DFT results

We ran LAK on r2SCAN geometries on an O atom (bonded to 3 Ga; 3.11 Å from the defect) at interstitial H (charge -1; as a hydroxyl; nearest metals Ga at 2.4 Å, Ga at 2.4 Å, Ga at 2.8 Å, Ga at 3.0 Å and Ga at 3.3 Å) in amorphous Ga2O3 (remark: such values missed their lab check; a learned potential made the glass; metals trap two of the electrons, and in HSE06 such forms are almost never as stable as charge +1; includes a lasting rearrangement of the glass) and found that its quadrupole coupling C_Q of ¹⁷O is 4.65 MHz. We ran r2SCAN+rVV10//rev-vdW-DF2 on the reaction MoF6* + H* → MoF5* + HF* on Si-terminated tetragonal MoSi2(112) precovered with 7.3 H per nm² (1.24 nm² cell) (remark: the same calculation in rev-vdW-DF2 missed its lab check on clean surfaces' barriers; the surface itself rearranges; the layer rearranges into a higher form than its reference, and a lower one may exist; a ligand has nearly left the adsorbed molecule; a lower path, on which other bonds change too, may exist) and found that its activation barrier from the separately adsorbed reactants is 2.57 eV. When the reaction BuPO3H2 → PC4H10O3* + H* (BuPO3H2 = butylphosphonic acid) on amorphous HfO2 film surface with an areal OH density of 6.7/nm² (1.19 nm² cell) is calculated with HSE06-D3(BJ)//r2SCAN+rVV10 (remark: not checked against measurements; one patch of a glass that a learned potential made), the reaction energy (from the separated reactants to the adsorbed products) is -2.59 eV. When P substituting for one Ti atom 1.0 Å beneath the Si-terminated (021) surface of C49-TiSi2 (axes a < c < b, P relaxes off the site) is calculated with r2SCAN+rVV10 on rescaled rev-vdW-DF2 geometries (remark: the same calculation in rev-vdW-DF2 missed its lab check on pure metals; the real surface would probably be partly covered by its own adatoms; metastable, as the impurity lies lower away from the site), the substitution energy (P taken from gaseous PH3 minus 3/2 H2, Ti returned to solid Ti) is 2.71 eV. When the loss of one F atom from adsorbed SiCl2F to the Ni/Si-terminated NiSi(111) surface, leaving SiCl2* and F* is calculated with optB88-vdW//rev-vdW-DF2 (remark: the same calculation in rev-vdW-DF2 missed its lab check), the activation barrier from the adsorbed reactant is 0.72 eV. We ran ωB97M-V//r2SCAN+rVV10 on the reaction O-H* + SiMe3(NEt2) → O-SiMe2(NEt2)* + CH4 (first ligand exchange) on OH-covered a-SiO2 with 4.1 OH nm⁻² (1.45 nm² cell) (remark: not checked against measurements; one patch of a glass that a learned potential made) and found that its adsorption energy before reaction (negative if bound) is -1.05 eV, its reaction energy (from the separated reactants to the separated products) is -1.80 eV, its reaction energy (from the separated reactants to the separated products, at the best site found) is -2.11 eV, its reaction energy (from the separated reactants to the adsorbed products, before desorption) is -2.00 eV and its desorption energy of the gaseous product is 0.20 eV. We ran HSE06 (partly with r2SCAN force constants) + T-matrix and Boltzmann transport on interstitial Ni in zinc-blende GaAs in F-43m (neutral, 1e20 defects/cm³) (remark: the same calculation in r2SCAN missed its lab check) and found that its lattice thermal conductivity at 200 K is 38.6 W/(m K), its lattice thermal conductivity at 400 K is 21.6 W/(m K) and its lattice thermal conductivity at 600 K is 15.1 W/(m K). When a single Ru adatom on Mo(110) with Ta in a quarter of its top layer is calculated with transition-state theory on RPBE with r2SCAN+rVV10's prefactor (remark: not checked against measurements; the added element's arrangement is assumed), the rate per path of hopping in the easiest direction (25 °C) is 0.025 s⁻¹, the rate per path of hopping in the easiest direction (100 °C) is 15 s⁻¹, the rate per path of hopping in the easiest direction (250 °C) is 23000 s⁻¹ and the rate per path of hopping in the easiest direction (400 °C) is 1.4e+06 s⁻¹. We ran LC-ωPBE on near-interface Si dangling bond (back bonds: 2 Si, 1 O) in SiO2 on Si(001) (1.2 Å into the Si from interface 1, total charge 0, reaction: Si• + H2S → Si-SH + H) (remark: one path at one site in one model; the bonds that change differ from those named; the released atom ends up bonded, not free; not checked against measurements) and found that its energy of the transition state relative to the neutral dangling bond alone and H2S in the gas is 0.80 eV and its energy of the final state relative to the neutral dangling bond alone and H2S in the gas is -0.64 eV. We ran PBEsol on the band of the Si-H stretch of SiH bonded to four Si (one mode per cell) at the reacting site after the step Si2H6(g) → Si2H5* + H* (at an adatom and the nearest rest atom (bare Si and bare Si)) on clean Si(111)-2×2 with adatoms (1.5 nm² cell) (remark: the product may have lower forms) and found that its mean length of the stretching bonds is 1.512 Å. We ran PBEsol ΔSCF on r2SCAN geometries on Ga on Si's site in β-Si3N4 in P63/m (charge -1, atom: Si with 4 N at 1.68 to 1.75 Å, 2.9 Å from the defect) (remark: such values missed their lab check; the frozen core may make Si's shifts 10 to 20% too large) and found that its core-level Si 2p binding-energy shift (relative to the perfect crystal) is -0.74 eV. When Al at the Y position paired with Si at the Y position in cubic Y2O3 (charge -1, C1 symmetry, local vibrational mode: the highest of 5 found about its light atoms) is calculated with r2SCAN (remark: its lab check passed, but had no case like this; the structure may be metastable in r2SCAN), the isotope shift of the harmonic wavenumber (³⁰Si in place of ²⁸Si at the defect's Si) is -2.8 cm-1. When interstitial molecular N2 in amorphous indium gallium oxide (In:Ga = 2:1) (at a site beside a void where it rests at charge 0 as an N2 molecule, with N bonded to Ga at 2.32 Å, and N bonded to In at 2.41 Å, Fermi level at the conduction band minimum, against N2 gas) is calculated with DD-PBE0 (remark: a learned potential made the glass; not checked against measurements; without dispersion; one site in one model), the formation energy (charge 0) is 2.36 eV. When CH3CHCH2 adspecies on the Si-terminated (011) surface of IrSi (cell axes b < a < c) is calculated with optB88-vdW//rev-vdW-DF2 (remark: the same calculation in rev-vdW-DF2 missed its lab check), the adsorption energy (negative if bound) is -1.09 eV and the formation energy (against CH4(g) and H2(g)) is 1.71 eV. We ran transition-state theory on optB88-vdW//r2SCAN+rVV10 on the reaction HfCp(NMe2)3 → Hf(C5H5)(NMe2)2* + NMe2* (HfCp(NMe2)3 = (cyclopentadienyl)tris(dimethylamido)hafnium) at a full inhibitor layer of methanethiol (bound by MeSH → CH3S* + ½ H2; 8.1 per nm²), less one molecule per cell, on clean W(110) surface (1.48 nm² cell, gas at 10 Pa) (remark: not checked against measurements; from a constrained structure, not a true saddle; the reference layer relaxed to a lower form; with estimated vibrations) and found that its log10 of the rate constant of the reaction from the adsorbed state in s⁻¹ (250 °C) is -39.3. When SiGe:Bi (F-43m, N_Bi = 2.2×10²⁰ cm⁻³, 0.926% of Si sites) (ordered alloy, periodic array of neutral dopants, at the undoped r2SCAN lattice, no spin-orbit coupling) is calculated with r2SCAN (remark: the same calculation in HSE06 missed its lab check), the theoretical change in the band gap (undoped host with as many electrons in jellium) is -0.002 eV, the optical effective mass (undoped host with as many electrons in jellium) is 0.315 m_e and the unscreened plasma energy (undoped host with as many electrons in jellium) is 0.974 eV. We ran HSE06 on r2SCAN geometries on an O atom (bonded to 1 In, 2 Ga and 1 Zn; 3.54 Å from the defect) at interstitial H (charge -1; as H on metal; nearest metals Zn at 1.8 Å, In at 1.9 Å, Zn at 2.5 Å, In at 3.4 Å and Zn at 3.5 Å) in melt-quenched amorphous InGaZnO4 (quench rate 3 K/ps) (remark: such values missed their lab check; a learned potential made the glass; usually not the lowest form at this charge; includes a lasting rearrangement of the glass) and found that its quadrupole coupling C_Q of ¹⁷O is -1.50 MHz. We ran transition-state theory on rev-vdW-DF2//r2SCAN+rVV10 on the reaction Hf(OtBu)4 → C16H35HfO4* + H* (by C-H scission; Hf(OtBu)4 = tetrakis(tert-butoxo)hafnium) at a full inhibitor layer of aniline (bound by aniline → C6H6N* + ½ H2; 1.9 per nm²) on clean Ru(0001) surface (1.57 nm² cell, gas at 10 Pa) (remark: not checked against measurements; assumes that the H is carried off; with estimated vibrations) and found that its log10 of the net rate per site in s⁻¹, ignoring competing reactions (150 °C) is -5.0, its log10 of the net rate per site in s⁻¹, ignoring competing reactions (250 °C) is -5.2 and its log10 of the net rate per site in s⁻¹, ignoring competing reactions (350 °C) is -5.2. We ran r2SCAN on an O atom (bonded to 3 Ga and 1 Zn; to 2 Ga and 1 Zn without the defect; 2.66 Å from the defect) at interstitial H (charge -1; as a hydroxyl; nearest metals Ga at 2.5 Å, Ga at 2.6 Å, Ga at 2.6 Å, Ga at 2.6 Å and In at 2.6 Å) in amorphous In-Ga-Zn oxide (In:Ga:Zn = 1:2:1) (remark: not checked against measurements; a learned potential made the glass; metals trap two of the electrons, and in HSE06 such forms are almost never as stable as charge +1; without the cell's charged background, about 0.2 eV higher per unit of positive charge; with the core hole its sign may differ) and found that its initial-state O 1s binding-energy shift (relative to its element's mean in the defect-free film) is -0.07 eV and its initial-state O 1s binding-energy shift (relative to the same atom without the defect) is -0.18 eV. When missing oxygen atom in amorphous In-Ga-Zn oxide with In, Ga and Zn in the atomic ratio 1:4:1 (174-atom sample no. 7) is calculated with HISS + transition-state theory with r2SCAN prefactors (remark: a learned potential made the glass; not checked against measurements), the activation energy of the defect's diffusivity (charge +2, 100 to 400 °C) is 1.70 eV and the log10 of the diffusivity's Arrhenius prefactor in cm²/s (charge +2, 100 to 400 °C) is -2.6. When a free-standing (110) film of 10 cation layers cut from rock salt (Fm-3m) MgO (2×2 cell, with 1 H2O taken up on each face per 50 Å² cell) is calculated with one-shot HSE06 on r2SCAN+rVV10 orbitals and geometries (remark: not checked against measurements; sensitive to the arrangement of H; the k-mesh can miss a band edge), the ionisation energy (mean of both faces) is 5.75 eV, the electron affinity (mean of both faces) is 1.69 eV and the theoretical band gap (counting any surface states) is 4.06 eV. We ran HSE06 ΔSCF on r2SCAN+rVV10 geometries on a Cl atom (in Cl3Hf; bonded to Hf; Cl-Hf 2.35 Å) of reacted HfCl4 (split into Cl3Hf (on Al and O) and Cl (on Al)) on bare a-Al2O3 (coverage 0.90 per nm²) (remark: its lab check passed, but had no case like this; one small patch, and a learned potential made the glass; other products may be lower) and found that its core-level Cl 2p3/2 binding energy (from the vacuum level of the adsorbate-free surface, calibrated to one measured line) is 205.00 eV. When the Ru adatom on the Al/Ru-terminated (103) surface of Os2Al3-type Ru2Al3 (ideal cut, lowest-energy termination) is calculated with RPBE (remark: the same calculation in r2SCAN missed its lab check on pure metals' adatoms; uses lower magnetic states in which it wasn't relaxed), the migration barrier (along [010]) is 1.29 eV and the activation energy of diffusion, formation plus migration (along [010], stoichiometric crystal at 300 °C) is 2.04 eV. When the initial uptake of tricarbonyl(1,3-cyclohexadiene)ruthenium with no inhibitor on amorphous MoO3 with 4.1 OH per nm² (a model of molybdenum's native oxide) versus amorphous SiO2 with 4.1 OH per nm² (precursor at 10 Pa) is calculated with transition-state theory on rev-vdW-DF2//r2SCAN+rVV10 (no better than guessing on published processes) (remark: this method missed its lab check on sticking probabilities; first steps on ideal surfaces, not a film's selectivity; one patch of a glass that a learned potential made; the limits are for a further step that takes 1 s or no time; the slab has a lower form; this approach missed its lab check on selectivity; uptake on SiO2 may be too low; uptake on oxidised Mo is rough), the lower limit of log10 of the uptake rate on oxidised Mo over that on SiO2 (150 °C) is -3.2, the lower limit of log10 of the uptake rate on oxidised Mo over that on SiO2 (250 °C) is -2.6, the lower limit of log10 of the uptake rate on oxidised Mo over that on SiO2 (350 °C) is -2.2, the upper limit of log10 of the uptake rate on oxidised Mo over that on SiO2 (150 °C) is 7.7, the upper limit of log10 of the uptake rate on oxidised Mo over that on SiO2 (250 °C) is 8.0 and the upper limit of log10 of the uptake rate on oxidised Mo over that on SiO2 (350 °C) is 6.5.